Calculated properties

Crystal & Symmetry & Theory & Absorption cross section per unit volume of a small sphere in water from 400 to 700 nm [μm²/μm³] & Absorption cross section per unit volume of a small sphere in water from 700 to 1350 nm [μm²/μm³] \\
\hline
CaY3Pd4 & P4/mmm & DFT-r2SCAN & 34 & 6.9 \\